First-principles data

r²SCAN run on ordered PbZr0.5Ti0.5O3 [R3m], substitutional selenium impurity at the oxygen site, 9b site, 1 Ti and 1 Zr neighbors at an average distance of 2.05 Å finished: nearest-neighbour Se–O distance, charge state +6 = 1.74 angstrom, off-center displacement of Se (charge state +6) = 2.06 angstrom, nearest-neighbour Se–Ti distance, charge state 0 = 2.37 angstrom, off-center displacement of Se (charge state 0) = 0.30 angstrom
r²SCAN run on hafnon (HfSiO4), substitutional selenium impurity at the oxygen site finished: nearest-neighbour Se–O distance, charge state +6 = 1.66 angstrom, off-center displacement of Se (charge state +6) = 1.24 angstrom, nearest-neighbour Se–O distance, charge state +5 = 1.68 angstrom, off-center displacement of Se (charge state +5) = 1.21 angstrom, nearest-neighbour Se–O distance, charge state +4 = 1.74 angstrom, off-center displacement of Se (charge state +4) = 1.11 angstrom